A substitutional Pt impurity at the Al site in w-AlN (total magnetic moment 1 μB for q = -2 and 0 μB for q = -3) was studied in r²SCAN, where its generalised configuration coordinate offset ΔQ between the -2 and -3 charge states equals 5.18 amu^½ Å and its maximum atomic displacement between charge states -2 and -3 equals 0.34 Å.